La<sub>3</sub>C<sub>14</sub> [C2/m] by r2SCAN -> calculated energy gap 0.0 eV
MnH2P2O5 [C2] by r²SCAN+U -> calculated energy gap 5.5 eV
RbSm<sub>2</sub>NiO<sub>5</sub> [Pnma] by r²SCAN+U (remark: 4f levels left out) -> calculated energy gap 0.5 eV
LiBS<sub>2</sub> [I-42d] by HSE06 -> calculated energy gap 3.3 eV
CsAu3O2 [P-3m1] by HSE06 -> calculated energy gap 3.0 eV
cubic SnO<sub>2</sub> [Pa-3] by r²SCAN+rVV10 -> calculated energy gap 1.6 eV; vs experiment: SnO2 (phase not stated): band gap 3.6 eV (macroscopic bulk)
VTcCl<sub>6</sub> [P31m] by r²SCAN+U -> calculated energy gap 0.9 eV
LiOH·H2O [Cm] by HSE06 -> calculated energy gap 6.8 eV